{"compound": "a shorted capacitor of wurtzite Al0.67Sc0.33N (0001) between Pt(111) electrodes", "system": "8 cation planes thick, ordered alloy with zigzag chains of the rarer cation, fcc Pt strained to fit the film, abrupt single-domain model, with 1 N removed and 1 O added for each outermost cation at its top interface", "method": "spin-polarized r²SCAN+rVV10 on geometries relaxed without spin", "remark": "not checked against measurements", "up-polarity energy with respect to down polarity [J/m2]": 0.19}
{"compound": "a-InGaZnO (In:Ga:Zn = 1:3:6)", "system": "O atom (bonded to 1 In, 1 Ga and 2 Zn; 2.68 Å from the defect) at an O vacancy with one H 2.3 Å away (charge -1; as H on metal; the missing O was bonded to 1 Ga and 3 Zn; the metals nearest to the vacant site are Ga at 1.5 Å, Zn at 1.7 Å, Zn at 1.7 Å, Zn at 2.6 Å and In at 3.4 Å)", "method": "LAK on r²SCAN geometries", "remark": "such values missed their lab check; a learned potential made the glass; metals trap two of the electrons, and in HSE06 such forms are almost never as stable as charge +1; the sign means little, as η is near 1", "¹⁷O quadrupole coupling C_Q (eQV_zz/h) [MHz]": -2.75}
{"compound": "cubic Y2O3", "system": "vacancy–Ca complex (V(O)–Ca(Y)), charge state +1, at the Y site with 6 O neighbors at 2.28 Å", "method": "r2SCAN", "average net Bader charge of 2 oxygen atoms at a distance of 2.3 Å from the defect centre [e]": -1.48, "average net Bader charge of 2 oxygen atoms at a distance of 2.7 Å from the defect centre [e]": -1.46, "average net Bader charge of 2 yttrium atoms at a distance of 3.0 Å from the defect centre [e]": 2.16, "Bader partial charge q on one yttrium atom lying 3.3 Å from the defect center [e]": 2.13, "average net Bader charge of 2 oxygen atoms at a distance of 3.4 Å from the defect centre [e]": -1.48, "Bader partial charge q on one oxygen atom lying 3.5 Å from the defect center [e]": -1.45}
{"compound": "unpassivated (110) face of rutile-structured TiO2", "system": "ordered monolayer of the carboxylic acid C7H6O2 (R-COOH → RCOO* + H*, R = phenyl, H* on a surface anion), packing density 2.61 molecules/nm², 1 per supercell", "method": "rev-vdW-DF2", "remark": "this kind of calculation missed its lab check; sensitive to the slab's thickness; such changes were mostly too negative", "ΔΦ (vacuum level shift, no band bending) [eV]": -1.82}
{"compound": "clean Cu(111)", "system": "O atom (bonded to C and Ti) of intact adsorbed Ti(OiPr)4, surface coverage 0.67 nm⁻²", "method": "PBEsol ΔSCF on r²SCAN+rVV10 geometries", "remark": "its lab check passed, but had no case like this; the hole is probably overscreened in this small cell; a charge-transfer final state, so the main line may lie higher", "O 1s binding energy (referenced to the Fermi level, calibrated to one measured line) [eV]": 532.37}
{"compound": "monoclinic Ga2O3", "system": "Mg–Fe complex (Mg(Ga)–Fe(Ga)), ground-state structure at each charge state q", "method": "DD-r²SCAN", "remark": "not checked against measurements", "Ω_rel for q = -1 with E_F at the valence-band maximum [Å3]": 5.0, "relaxation volume ΔV_rel of the -1 charge state, Fermi energy at the conduction band edge [Å3]": -2.2}
{"compound": "borophosphosilicate glass with three B and two P to 14 Si (modelled as Si28B6P4O75)", "system": "reaction Si-O + H2S → Si-SH + H-O of one molecule with one Si-O bond, at one 1.61 Å bond picked as typical, with the attacked Si bonded to 4 O, and the leaving O to 2 Si at an angle of 150° to the bond, in the product", "method": "r²SCAN+rVV10", "remark": "the glass is a bond-switching model", "interatomic distance from the attacked Si center to the leaving-group O [Å]": 3.38, "d(Si–S) between the attacked atom and the S from the molecule [Å]": 2.10, "interatomic distance between the reacting molecule's S and the migrating H [Å]": 2.60, "d(O_leaving–H_transferred) [Å]": 0.97}
{"compound": "otherwise H-covered Si(110)", "system": "band of the antisymmetric deformation of SiH3 bonded to Si (2 modes per cell) at the reacting site after the step Si2H6(g) → Si2H5* + H* (at two bonded surface atoms (bare Si and bare Ge)), 1.3 nm² cell", "method": "PBEsol", "remark": "not checked against measurements; the product may have lower forms", "infrared intensity per cell for polarization perpendicular to the surface [km/mol]": 41}
{"compound": "clean Mo(110)", "system": "band of the skeletal bend at CH bonded to two C and Ru (the lower in wavenumber of 2 such; 2 modes per cell) at the reacting site after the step RuCp2 → Ru(C5H5)* + C5H5*, cell area 1.1 nm²", "method": "rev-vdW-DF2", "remark": "not checked against measurements; the product may have lower forms", "infrared intensity per cell for polarization perpendicular to the surface [km/mol]": 0.0}
{"compound": "a-HfOF2", "system": "ligand transfer F* + Sn(acac)2 → acac* + SnF(acac), which hands acac to a top Hf atom (originally bonded to 6 F), 1.39 nm² surface cell", "method": "HSE06-D3(BJ)//r²SCAN+rVV10", "remark": "r2SCAN+rVV10 missed its lab check on barriers; a lower path may exist; one site of one small amorphous model", "E_a from the adsorbed state [eV]": 0.20, "E_TS − E_separated reactants [eV]": -1.12, "transition-state energy relative to the adsorbed products [eV]": 0.62}
{"compound": "O vacancy with added F near the interface of monoclinic HfO2(001) on amorphous SiO2", "system": "5.9 Å from interface 1 in m-HfO2", "method": "HSE06", "remark": "one site in one model; not checked against measurements", "passivation reaction energy (negative if exothermic) exchanging atoms with F2 molecules (Fermi level at mid-gap of monoclinic HfO2) [eV]": -5.47, "passivation reaction energy (negative if exothermic) from HF, releasing 1/2 H2 (Fermi level at mid-gap of monoclinic HfO2) [eV]": -2.57}
{"compound": "zinc substituting for aluminum near the interface of amorphous Al2O3 on amorphous InGaZnO4", "system": "4.9 Å from interface 2 in a-Al2O3, coordinated by 5 O", "method": "HSE06", "remark": "one site in one model", "integrated spin density in charge state -1 [Bohr magnetons]": 0.00, "nearest-neighbor distance of the Zn atom, to O, charge state -1 [Å]": 1.874, "IAO charge of the Zn atom, charge state -1 [e]": 1.57}
{"compound": "surface reaction SiH2Cl2* → SiH2Cl* + Cl* on the (111) face of NiSi with mixed Ni–Si termination and 1.9 preadsorbed OCH(CH3)CH2N(CH3)2 per nm²", "system": "1.54 nm² cell, dmap: 1-dimethylamino-2-propoxide", "method": "RPBE//rev-vdW-DF2", "remark": "not checked against measurements; an adsorbed state may be short-lived; only a state on top of the layer, and a chemisorbed one may have been missed; the layer has a lower arrangement that the search missed", "reaction energy with each species adsorbed separately [eV]": -0.67}
{"compound": "α-cristobalite SiO2(101) slab bearing 4.9 single silanols (≡Si-OH) per square nanometer of surface", "system": "band of the symmetric Ru-C stretch of C bonded to O and Ru (mixed with the skeletal bend at CH bonded to two C and Ru; skeletal bend at C bonded to O and Ru; one mode per cell) at the reacting site after the step Ru(chd)(CO)3 → Ru(chd)(CO)2* + CO (chd = 1,3-cyclohexadiene), cell area 1.6 nm²", "method": "rev-vdW-DF2", "remark": "the product may have lower forms", "mean bond distance of the stretching bonds [Å]": 1.874}
{"compound": "the gas-phase dissociative ionization e⁻ + TeCl(NHtBu) → TeCl + NHtBu⁺ (rearranged) + 2 e⁻", "method": "PBE0-D3(BJ)//ωB97X-D3(BJ)", "remark": "not checked against measurements", "0 K thermochemical threshold energy [eV]": 7.16}
{"compound": "hydroxylated wurtzite ZnO(0001), with 5.6 bridging OH per nm²", "system": "Hf atom (bonded to 4 Cl, and to O of the surface) of intact adsorbed HfCl4, coverage 0.92 per nm²", "method": "r²SCAN ΔSCF on r²SCAN+rVV10 geometries", "remark": "not checked against measurements; the slab has an unscreened polarization field; a bond of the surface opens; less sure, as electrons probably drifted into a level that the hole pulls down; less sure for a transition metal in a compound", "Hf 4f7/2 BE shift from Hf with 4 bonded Cl neighbors in HfCl4 vapor [eV]": -4.07, "Hf 4f7/2 final-state shift (screening part only) vs. Hf bonded to 4 Cl in HfCl4(g) [eV]": -1.19}
{"compound": "4H-SiC", "system": "P–Mg complex (P(C)–Mg(Si)), 4H polytype, charge +1, spin 1, on the quasi-cubic site of C and the quasi-cubic site of Si, about Cs symmetry, nucleus: Mg with 4 C at 2.02 to 2.44 Å and 1 P at 2.36 Å, part of the defect, 2.11 Å from the atom with the most spin", "method": "DD-PBE0 on HSE06 geometries", "remark": "the isotropic part lacks core polarization", "isotropic HFCC of magnesium-25 [MHz]": -2.07, "anisotropic ²⁵Mg hyperfine coupling constant b (A∥ = a + 2b) [MHz]": -1.34}
{"compound": "a shorted capacitor of wurtzite AlN (0001) between Al(111) electrodes", "system": "8 cation planes thick, fcc Al strained to fit the film, abrupt single-domain model, polarized from bottom to top, with one N vacancy in the outermost layer at the top interface, one per 58 Å², neutral cell", "method": "PBEsol on r²SCAN+rVV10 geometries", "remark": "not checked against measurements; an electrode reconstructed", "uncorrected E_vac relative to N2 at 0 K [eV]": 3.93}
{"compound": "silicon-rich amorphous SiN:H containing 13 at.% hydrogen (modeled as Si52N56H16)", "system": "reaction Si-H + HBr → Si-Br + H2 of one molecule with one Si-H bond, H bound to 1 Si is displaced from Si with 2 H and 2 N ligands, at a single representative 1.49 Å bond", "method": "transition-state theory on r²SCAN+rVV10", "remark": "not checked against measurements; the glass is a bond-switching model; no tunnelling or back reaction", "log10 of the attempt frequency in s⁻¹ at 900 °C, including the zero-point energy factor": 13.3}
{"compound": "C1 N4 Si2", "space_group": "Aea2, #41", "system": "substitutional Ag on the C site (Ag(C))", "method": "r²SCAN with HSE06 band edges + a polaron self-interaction correction", "remark": "less sure for a partly filled d or f shell; an unsure finite-size correction; the host's gap may be too narrow", "ε(2−/3−) − E_v [eV]": 3.95, "E_c − ε(2−/3−) [eV]": 1.83}
{"compound": "amorphous In-Zn-O with In:Zn = 1:1", "system": "O atom (bonded to 2 In and 2 Zn; 3.56 Å from the defect) at an O vacancy holding two H (charge 0; as two H on metals; the missing O was bonded to 3 In and 1 Zn; nearest metals Zn at 1.9 Å, In at 2.1 Å, In at 2.2 Å, In at 2.8 Å and In at 3.0 Å)", "method": "LAK on r²SCAN geometries", "remark": "such values missed their lab check; a learned potential made the glass", "¹⁷O quadrupole coupling C_Q (eQV_zz/h) [MHz]": 1.98}
{"compound": "B on an interstitial site of the Si-terminated NiSi2(111) / N-terminated TiN(111) coincidence interface", "system": "area per solute 0.88 nm², supercell with 7:12 surface cells, rotation angle 10.9°, in-plane strains in TiN of -2.8% and -2.8%", "method": "r2SCAN", "remark": "not checked against measurements; an idealized interface, with no sites tried inside the TiN; the conductor would break within itself first; the fracture surfaces are metastable", "E_seg,FS (interstitial site in bulk NiSi2, solute on the TiN fracture surface, negative if favourable) [eV]": -6.21}
{"compound": "aqueous reaction SiF3-NHSiH3 + HF2⁻ (Si–N scission, SiN_x cluster model)", "system": "with 1 more explicit water and 1 M etchant, adduct-forming associative path", "method": "PBE0-D3(BJ)/SMD//B3LYP-D4", "remark": "this method missed its lab check; the vibrations don't confirm a saddle; with so few waters the separated reactants lie too high, so the etchant seems too reactive", "Gibbs free energy of the first transition state (Si-F bond formation) relative to the separated reactants at 25 °C [kJ/mol]": 24.6}
{"compound": "the gas-phase oxidative addition Rh(hfac)(CO) + Si2H6 → Rh(SiH3)2(hfac)(CO)", "system": "hfac: hexafluoroacetylacetonate", "method": "PBE0-D3(BJ)//ωB97X-D3(BJ)", "remark": "the same calculation in ωB97M-V missed its lab check on transition metals' reaction enthalpies; the bond is only partly broken in the product", "reaction enthalpy ΔH_r (298 K) [kJ/mol]": -208.2}